Calculated properties

[r2SCAN+rVV10//rev-vdW-DF2] Mo(C5H7O2)3 adsorbed on O-modified Mo(110) (9.1 O adatoms per nm²), 1.75 nm² cell, acac: acetylacetonate (remark: the same calculation in rev-vdW-DF2 missed its lab check on clean surfaces): energy of adsorption (negative = exothermic) = -4.73 eV, change in adsorbate binding energy from the clean surface (positive = weakened, negative = strengthened) = 2.56 eV
[vdW-DF2] SiMe3(NMe2) adsorbed on Pt(111), with a quarter layer of O in fcc hollows (2×2), molecular adsorbate, areal density 0.94 nm⁻² (remark: not checked against measurements): adsorption energy, defined as E(adsorbate/surface) − E(surface) − E(free adsorbate) = -0.85 eV
[optB88-vdW//rev-vdW-DF2] Ir(acac)(CO)2 adsorbed on Ir(111) precovered with 15.5 Zn per nm², 1.61 nm² cell, acac: acetylacetonate (remark: the same calculation in rev-vdW-DF2 missed its lab check on clean surfaces): energy of adsorption (negative = exothermic) = -1.09 eV
[RPBE//rev-vdW-DF2] N2H4 adsorbed on Ru(0001) precovered with 1.3 dmpd per nm², 1.59 nm² cell, dmpd: 2,4-dimethylpentadienyl (remark: the same calculation in rev-vdW-DF2 missed its lab check on clean surfaces): energy of adsorption (negative = exothermic) = -0.44 eV